Calculated properties

[r2SCAN] monoclinic Li2UHf2Se6 [C2/m]: states at Fermi level with spin-orbit coupling = 0.31 per eV per atom
[r2SCAN] orthorhombic V4AuAl3 [Immm]: states at Fermi level with spin-orbit coupling = 0.56 per eV per atom
[r2SCAN+rVV10] rhombohedral Zr3NbTe8 [R-3m]: states at Fermi level with spin-orbit coupling = 0.41 per eV per atom
[r2SCAN+rVV10] monoclinic Tl3InNp2S6 [C2/m]: states at Fermi level with spin-orbit coupling = 0.20 per eV per atom
[r2SCAN+rVV10] orthorhombic LaInSnBi [Pmmm]: states at Fermi level with spin-orbit coupling = 0.45 per eV per atom
[r2SCAN] monoclinic Hf2Cr3Mn [C2/m]: states at Fermi level with spin-orbit coupling = 0.71 per eV per atom, cohesive energy with spin-orbit coupling = 4.28 eV/atom
[r2SCAN] tetragonal Ru2PdPt9 [P4/mmm]: states at Fermi level with spin-orbit coupling = 1.22 per eV per atom
[r2SCAN] tetragonal Sc2TaIr9 [P4/mmm]: states at Fermi level with spin-orbit coupling = 0.86 per eV per atom, cohesive energy with spin-orbit coupling = 6.78 eV/atom